Computed values

[PBEsol+DMFT] CaMnCr4Se8 (F-43m), -0.5% uniaxial strain along [111]: largest persistent d-electron local moment in the paramagnet = 4.794 μB, largest instantaneous d-shell magnetic moment = 4.817 μB
[HSEsol] trigonal TiSTe (P-3m1, no. 164), -1.5% biaxial strain in the (0001) plane: calculated band gap Eg = 0.00 eV
[DFT (r2SCAN)] orthorhombic Co2Al2GaSi (Imma, no. 74): lowest zone-center optical phonon frequency (negative if imaginary) = 133.3 cm⁻¹
[WC] tetragonal ZrAu2 (I4/mmm, no. 139): N(E) within ~0.2 eV of EF = 0.568 states/eV per atom, average Fermi velocity = 2.504 10⁵ m/s
[DFT (r2SCAN)] cubic FrCsPb2F6 (Fm-3m, no. 225), -0.8% biaxial strain in the (111) plane: lowest zone-center optical phonon frequency (negative if imaginary) = -71.41 cm⁻¹
[r²SCAN+D3(BJ)] TiF (R-3m), +1% biaxial strain in the (0001) plane (remark: doubtful: the average over energy may be far from the value at the Fermi level itself, and can even change the other way): N(E) within ~0.2 eV of EF = 0.357 states/eV per atom, average Fermi velocity = 1.345 10⁵ m/s
[DFT-PBEsol] ilmenite-type sodium manganese trichloride: lowest zone-center optical phonon frequency (negative if imaginary) = 79.96 cm⁻¹
[LAK] monoclinic Mg2Au2Al (C2/m, no. 12): N(E) within ~0.4 eV of EF = 0.270 states/eV per atom
[HLE17] ZnInAlTe4 (I-4): mh* (harmonic average over directions) = 0.398 m_0
[DFT-PBEsol] tetragonal LaPd2GeSi (I4mm, no. 107): formation enthalpy = -0.94 eV/atom
[r²SCAN+D4] rhombohedral Mg4ZnTe5 (R3m, no. 160) (remark: doubtful: it includes the strain energy of another functional's geometry): formation enthalpy = -0.94 eV/atom
[DFT (LDA)] cubic La3CoSn (Pm-3m, no. 221): N(E) within ~0.2 eV of EF = 0.761 states/eV per atom, G_VRH = 28.86 GPa, VRH-averaged elastic modulus E = 74.14 GPa, single-crystal elastic constant C11 = 87.84 GPa, single-crystal elastic constant C12 = 42.00 GPa, single-crystal elastic constant C44 = 33.68 GPa